We ran r2SCAN+rVV10 on the reaction H* + H* → H2(g) (recombinative desorption) at the two atoms of one dimer (Si-H and Si-H) on otherwise clean Si(001)-2×1 (2.36 nm² cell) and found that its transition-state interatomic distance of the H–H bond made in the reaction is 0.98 Å, its transition-state interatomic distance of the Si–H bond broken in the reaction, smaller of two values is 1.67 Å, its transition-state interatomic distance of the Si–H bond broken in the reaction, larger of two values is 2.04 Å and its lower bound on the imaginary vibrational wavenumber of the transition state is 883 cm⁻¹. When Ca-Ti co-doped h-BN-like AlN (25% Ca, 25% Ti of cation sites), constrained to be planar (0 GPa, Al$_{24}$Ca$_{12}$Ti$_{12}$N$_{48}$ quasirandom supercell, single configuration) is calculated with r2SCAN (remark: not checked against measurements), the energy relative to the wurtzite-type (B4) structure is 147.4 meV per formula unit. We ran optB88-vdW on rev-vdW-DF2 geometries on an ordered monolayer of the amine C10H6F17N (R-NH2 → RNH2*, R = 1H,1H,2H,2H-perfluorodecyl) on bare Cu2O(111) (3.23 molecules per nm², 1 per cell) (remark: this kind of calculation missed its lab check; such changes were mostly too negative; a non-stoichiometric surface may be more stable; includes a rearrangement of the surface) and found that its WF shift vs. uncoated substrate (flat-band vacuum-level step) is -1.79 eV. When a substitutional Mg impurity at the Hf site (MgHf) in ordered Hf$_{0.5}$Zr$_{0.5}$O$_2$ (space group Pc, #7) (total magnetic moment 1 μB for q = +1 and 0 μB for q = 0, metastable configuration at q = 0) is calculated with DD-r2SCAN (remark: the same atoms are lower as another defect; from an extrapolated curve; such values missed their lab check), the reorganisation energy λ for q = +1, starting at the q = 0 equilibrium geometry is 1.40 eV and the Huang–Rhys factor in charge state +1, starting from the geometry of charge state 0 is 36. When the gas-phase dissociation nPr → CH3CH2CH + H (parent molecule: propyl radical) is calculated with CCSD(T)//ωB97X-D3(BJ) (remark: not checked against measurements; a ground state's spin is unsure), the bond cleavage energy at 0 K is 4.59 eV. We ran r2SCAN+rVV10 on the reaction Na-O + H2O → Na-OH + H-O of one molecule with one Na-O bond in Na$_2$Si$_2$O$_5$ glass (at one 2.2 Å bond picked as typical, with the attacked Na bonded to 6 O, and the leaving O to 1 Si and 3 Na at angles of 93°, 103° and 124° to the bond, in the product) (remark: a learned potential made the glass; other bonds change too; the attacked bond doesn't fully break) and found that its net Bader charge of the sodium atom under attack is 0.88 e, its partial charge (Bader) on the leaving O is -1.49 e, its Bader effective charge of the O atom originating from the molecule is -1.42 e and its partial charge (Bader) on the transferred H is 0.65 e. When an O atom (bonded to 1 Ga and 3 Zn; 3.77 Å from the defect) at interstitial H (charge -1; as a hydroxyl; nearest metals In at 2.6 Å, In at 2.7 Å, In at 2.8 Å, In at 2.8 Å and Zn at 3.1 Å) in amorphous In-Ga-Zn oxide (In:Ga:Zn = 4:2:3) is calculated with r2SCAN (remark: not checked against measurements; a learned potential made the glass; it may ionize in a larger cell; metals trap two of the electrons, and in HSE06 such forms are almost never as stable as charge +1; includes a lasting rearrangement of the glass; without the cell's charged background, about 0.2 eV higher per unit of positive charge; with the core hole its sign may differ), the initial-state O 1s core-level binding energy shift relative to the O average in the defect-free film is -0.33 eV and the initial-state O 1s core-level shift (CLS) from the same atom's binding energy in the pristine structure is -0.07 eV. We ran optB88-vdW//r2SCAN+rVV10 on the reaction O-H* + MoF6 → O-MoF5* + HF on methyl-terminated amorphous SiO$_2$ with residual OH (2.8 Si-CH$_3$ and 1.4 OH per nm²), a model of SiOCH (lateral cell area: 1.45 nm²) (remark: r2SCAN+rVV10 missed its lab check on barriers; one patch of a glass that a learned potential made; the slab may have a lower form) and found that its ΔE‡ (from the adsorbed state) is 0.98 eV and its ΔE$_{TS}$ (vs. separated reactants) is 0.35 eV.